Task: estimate the r2SCAN molecular dynamics result for one impact of a neutral 25 eV Ar atom on clean Si(100)-p(2×2) asymmetric-dimer surface after addition of 13.5 F/nm² (incident along the normal, aimed at a point 0.1 Å from the highest Si atom, on a line that passes 1.30 Å from F 0.8 Å above the top and 1.50 Å from F 0.6 Å above the top, slab at 0 K) (remark: one trajectory, not a mean).
Answer: kinetic energy of all atoms neither sputtered nor reflected at the end of the run (569 fs) 4.44 eV, ΔE_pot at end of run (569 fs) 6.68 eV and time-integrated power lost through damping to the surrounding solid at the end of the 569 fs trajectory 9.04 eV

Q: What does HSE06 on r2SCAN geometries give for an O atom (bonded to 1 In, 1 Ga and 1 Zn; to 2 In, 1 Ga and 1 Zn without the defect; 2.62 Å from the defect) at an O vacancy holding one H (charge -1; as H on metal; the missing O was bonded to 1 In, 1 Ga and 1 Zn; nearest metals In at 2.2 Å, In at 2.6 Å, Ga at 3.3 Å, Zn at 3.6 Å and Ga at 3.8 Å) in amorphous In-Ga-Zn oxide (In:Ga:Zn = 2:1:1) (remark: such values missed their lab check; a learned potential made the glass; it may ionize in a larger cell; metals trap two of the electrons, and in HSE06 such forms are almost never as stable as charge +1; includes a lasting rearrangement of the glass)?
A: The C_Q(¹⁷O) is 6.41 MHz.

Q: What does r2SCAN+rVV10 give for the reaction [C6H6N]* + W(CO)6 → [C6H6N]W(CO)5* + CO at a full inhibitor layer of aniline (bound by aniline + OH* → C6H6N* + H2O; 4.5 per nm²), less one molecule per cell, on amorphous Al₂O₃ surface with an OH density of 7.2 nm⁻² (1.11 nm² supercell) (remark: one patch of a glass that a learned potential made; the slab has a lower form)?
A: The reacting W-N distance at the transition state is 2.86 Å and the reacting W-C distance at the transition state is 2.74 Å.

Q: What does r2SCAN on r2SCAN+rVV10 geometries give for a surface O atom (bonded to Si, and to Hf of the adsorbate; 0.4 Å below the adsorbate-free surface's top heavy atom) beside the adsorbed product of the step Hf-O-H* + InMe3 → Hf-O-InMe2* + CH4 (earlier: HfCl4 binds at O-H and loses Cl as HCl, then H2O replaces the grafted group's Cl with OH, releasing HCl (three times)) on (101) surface of α-cristobalite SiO₂ with a single-silanol density of 4.9 nm⁻² (adsorption density 0.61 nm⁻²) (remark: the product may have lower forms)?
A: The ground-state Bader charge of O is -1.45 e and the final-state Bader charge of O, including the core-hole charge is -0.82 e.

Q: What does LAK on r2SCAN geometries give for a Ga atom (bonded to 4 O; 3.73 Å from the defect) at an O vacancy holding one H (charge -1; as H on metal; the missing O was bonded to 4 Zn; nearest metals Zn at 1.4 Å, Zn at 1.6 Å, Zn at 1.8 Å, Zn at 2.2 Å and Zn at 3.6 Å) in a-Ga-Zn-O (cation ratio Ga:Zn = 1:5) (remark: such values missed their lab check; a learned potential made the glass; metals trap two of the electrons, and in HSE06 such forms are almost never as stable as charge +1)?
A: The quadrupole interaction constant C_Q of the ⁷¹Ga nucleus is 11.3 MHz.

Q: What does HSE06 (partly with r2SCAN force constants) + T-matrix and Boltzmann transport give for P on N's site in wurtzite AlN (space group P63mc) (neutral, 1e20 defects/cm³) (remark: the same calculation in r2SCAN missed its lab check)?
A: The mean phonon-defect scattering rate at 2 THz (mass perturbation only) is 0.047 ns⁻¹, the mean phonon-defect scattering rate at 3 THz (mass perturbation only) is 0.25 ns⁻¹, the mean phonon-defect scattering rate at 4 THz (mass perturbation only) is 0.90 ns⁻¹, the mean phonon-defect scattering rate at 6 THz (mass perturbation only) is 7.1 ns⁻¹, the mean phonon-defect scattering rate at 8 THz (mass perturbation only) is 20 ns⁻¹ and the mean phonon-defect scattering rate at 12 THz (mass perturbation only) is 12 ns⁻¹.

Q: What does PBE0-D3(BJ)//ωB97X-D3(BJ) give for the OH⁻ + HfCl(OH) fragmentation channel in DEA to gaseous HfCl(OH)₂ (remark: not checked against measurements; the spin-orbit correction may lower a closed shell slightly too much)?
A: The thermochemical threshold at 0 K is 4.05 eV.

Q: What does r2SCAN+rVV10 give for SiMe3(NHSiMe3) adsorbed on bare Ir(111) (molecularly adsorbed at 0.98 per nm²) (remark: at best metastable, as a reacted form is lower in r2SCAN+rVV10)?
A: The q_ads (Bader, net) is 0.05 e and the change in surface work function due to the adsorbate is -0.76 eV.